Simulation summary

formula  symmetry  functional  result
Ac2GaRhO6  R-3  DFT-HSE06  computed band gap 2.76 eV
NaAcTi2O6  R3  rev-vdW-DF2  formation energy -3.22 eV/atom
Li2BeSi  P63/mmc  DFT-PBEsol  phonon-limited resistivity at 300 K 19.3 μΩ cm
K2Be2TeS4  Cccm  r²SCAN, of the electrons alone, at long wavelengths  birefringence 0.855; refractive index 2.360
TlScTe2  I4/mcm  r²SCAN+rVV10  net magnetic moment 0.00 μB/atom
CaTiN2  Pmmn  DFT-HSE06  net magnetic moment 0.00 μB/atom
LiRh6BP3  P-6m2  DFT-PBE  volume 13.2 Å³/atom
palladium phosphide sulfide  Pbcn  r²SCAN+rVV10  lowest optical vibration 18 cm⁻¹; highest vibration at Γ, with the longitudinal shift 491 cm⁻¹
CsSn2SbS4  R-3m  r²SCAN+rVV10  formation energy -0.61 eV/atom
Sr2La4Ti5O18  R-3  DFT-r2SCAN  density 5.92 g/cm³; cohesive energy 6.82 eV/atom
zirconium diiodide  Pnma  vdW-DF3-opt2  density 6.05 g/cm³
Li6BeO4  Fd-3m  DFT-HSE06  computed band gap 6.86 eV
Li2NbSbO6  C2  DFT-HSE06  computed least direct gap 4.50 eV
Rh8Cu3AlSn4  Pm-3m  DFT-r2SCAN  net magnetic moment 0.00 μB/atom
CaNbO3  Imma  DFT-r2SCAN  least plasma energy over polarisations 3.99 eV; share of sunlight that a flat surface absorbs 50 %; transmittance of daylight through a film 200 nm thick 24 %
lithium metagermanate  Cmc2_1  DFT-r2SCAN  density-of-states mass of the electrons 0.54 mₑ; electron mass in the lightest direction 0.48 mₑ; electron mass in the heaviest direction 0.59 mₑ; electrons' distance to the next band at their edge 3.44 eV; density-of-states mass of the holes 7.58 mₑ; hole mass in the lightest direction 2.86 mₑ